First-principles data

r²SCAN predicts that Na11Te4F3 [I-4m2] has an optical permittivity ε_opt of 3.85, a lowest optic-mode frequency ω_opt,min of 39 cm-1, a maximum zone-center phonon frequency with LO-TO splitting of 299 cm-1 and a vibrational frequency of sodium moving in phase with its own copies of 165 cm-1.
r²SCAN gives hexagonal KTe2Tl [#194] an optical permittivity ε_opt of 6.42.